Calculated properties

| Crystal | Symmetry | System | Method | Remark | Result |
|---|---|---|---|---|---|
| Ga$_{2}$MgZn$_{3}$ | Immm, #71 | In on the Mg site, 1 in every 6 substituted | r²SCAN+rVV10 | - | density of states within about 0.4 eV of the Fermi energy 0.274 states/eV per atom |
| AlCa$_{2}$Ge$_{3}$Zn$_{4}$ | P$\bar{4}$m2, #115 | Ga on the Ge site (5-fold site), 1 in every 12 substituted | HSE | - | density of states within about 0.4 eV of the Fermi energy 0.167 states/eV per atom |
| GePd$_{2}$ | P31m, #157 | - | r²SCAN+D3(BJ)-ATM | - | density of states within about 0.4 eV of the Fermi energy 0.221 states/eV per atom |
| Al$_{4}$IrNiRh$_{2}$ | R$\bar{3}$m, #166 | neutral Ir monovacancy, supercell of 32 atoms | GGA-PBEsol | - | density of states within about 0.4 eV of the Fermi energy 0.422 states/eV per atom |
| Ni4CuAl3 | P4/mmm | - | GGA-PBEsol | - | density of states within about 0.4 eV of the Fermi energy 0.482 states/eV per atom |
| Al$_{2}$CLaMn$_{2}$ | P4/mmm, #123 | neutral Al-on-Mn antisite, supercell of 24 atoms | r²SCAN | doubtful: the cell may not be fully relaxed | density of states within about 0.4 eV of the Fermi energy 0.487 states/eV per atom; spin polarisation in the vicinity of the Fermi level 11.76 %; total magnetic moment per cell 13.81 μ_B; highest spin magnetic moment among all atomic sites 2.472 μ_B |
| Mo$_{5}$Nb$_{4}$ | I4/mmm, #139 | - | optB86b-vdW | - | density of states within about 0.4 eV of the Fermi energy 0.611 states/eV per atom |
| CuIn$_{5}$Pd$_{6}$ | C2/m, #12 | neutral Cu-on-In antisite (site 3 of 3), supercell of 24 atoms | HSE | - | density of states within about 0.4 eV of the Fermi energy 0.301 states/eV per atom |
| IrY$_{3}$ | Pnma, #62 | - | r²SCAN | - | density of states within about 0.4 eV of the Fermi energy 0.960 states/eV per atom |
| AlRhRuSi | F$\bar{4}$3m, #216 | neutral Al monovacancy, supercell of 32 atoms | GGA-PBEsol | - | density of states within about 0.4 eV of the Fermi energy 0.174 states/eV per atom |
| BCaSi | P$\bar{6}$m2, #187 | - | GGA-PBEsol | - | density of states within about 0.4 eV of the Fermi energy 0.313 states/eV per atom |
| CoMn$_{2}$Ni$_{9}$ | P4/mmm, #123 | Mo on the Mn site, 1 in every 8 substituted | GGA-PBEsol | - | density of states within about 0.4 eV of the Fermi energy 1.140 states/eV per atom; spin polarisation in the vicinity of the Fermi level -27.32 %; total magnetic moment per cell 48.26 μ_B; highest spin magnetic moment among all atomic sites 3.264 μ_B |
| Bi$_{2}$Cs$_{3}$K$_{2}$Rb | P3m1, #156 | - | HSE | doubtful: the average over energy may be far from the value at the Fermi level itself, and can even change the other way | density of states within about 0.4 eV of the Fermi energy 0.291 states/eV per atom |
| Au$_{2}$MgSc | Fm$\bar{3}$m, #225 | neutral Mg-on-Au antisite, supercell of 64 atoms | r²SCAN | - | density of states within about 0.4 eV of the Fermi energy 0.497 states/eV per atom |
| VMnS4 | P-1 | - | rVV10 | doubtful | density of states within about 0.4 eV of the Fermi energy 0.503 states/eV per atom; spin polarisation in the vicinity of the Fermi level -48.19 %; highest spin magnetic moment among all atomic sites 2.467 μ_B |
| HfN$_{6}$Ti$_{5}$ | P4/mmm, #123 | neutral Ti-on-Hf antisite, supercell of 48 atoms | HSE | - | density of states within about 0.4 eV of the Fermi energy 0.335 states/eV per atom |
| Al$_{8}$Hf$_{3}$Sc | P3m1, #156 | neutral Al monovacancy (site 3 of 4), supercell of 36 atoms | HSE | - | density of states within about 0.4 eV of the Fermi energy 0.419 states/eV per atom |
| CuGaMg$_{6}$O$_{8}$ | P4/mmm, #123 | neutral O monovacancy (next to 2 Ga and 4 Mg), supercell of 32 atoms | SG4 | - | density of states within about 0.4 eV of the Fermi energy 0.086 states/eV per atom |
| UB2 | P6/mmm | - | r²SCAN+SOC | - | density of states within about 0.4 eV of the Fermi energy 1.008 states/eV per atom |
| CaLaSr$_{2}$Te$_{4}$ | P2/m, #10 | - | GGA-PBEsol | - | density of states within about 0.4 eV of the Fermi energy 0.336 states/eV per atom; Voigt–Reuss–Hill shear modulus 24.11 GPa; Young's modulus E in the Hill approximation 60.88 GPa; highest Γ-point phonon frequency of the simulation cell 175.1 cm⁻¹; ν$_{H}$ 0.263; v$_{L}$ (polycrystal) 3.748 km/s |
| SnGeSi4 | P3m1 | - | HSE | - | density of states within about 0.4 eV of the Fermi energy 0.037 states/eV per atom |
| Ba$_{2}$NiO$_{6}$Os | Fm$\bar{3}$m, #225 | La on the Ba site, 1 in every 8 substituted | r²SCAN | - | density of states within about 0.4 eV of the Fermi energy 0.327 states/eV per atom; spin polarisation in the vicinity of the Fermi level 99.73 %; total magnetic moment per cell 17 μ_B; highest spin magnetic moment among all atomic sites 1.739 μ_B |
| GePt$_{2}$ | I4/mmm, #139 | - | GGA-PBEsol | - | density of states within about 0.4 eV of the Fermi energy 0.281 states/eV per atom |
| Cu$_{4}$Sc$_{3}$Sn$_{2}$ | P31m, #157 | Pt on the Cu site (9-fold site), 1 in every 12 substituted | HSE | - | density of states within about 0.4 eV of the Fermi energy 0.436 states/eV per atom |